Calculations on CsCl-type MgRh with DFT-PBEsol yield a unit-cell edge length a of 3.084 Å, a mass density of 7.201 g/cm^3 and an average nearest-neighbour interatomic distance of 2.671 Å. As measured, it has a = 3.099 Å (CsCl type, 298 K).